optB88-vdW run on hexagonal Ta4Cu3 in P6/mmm, #191 finished: density of electronic states g(E) within roughly 0.4 eV on either side of the Fermi level = 0.806 states/eV per atom
PBEsol run on Cu2InAlS3Se in P1, Mn substituting for Cu (site 1 of 2), 1 in 8 finished: computed largest eigenvalue gap in the neighborhood of the Fermi level = 0.460 eV, computed energy separation between the highest filled and lowest empty states = 0.000 eV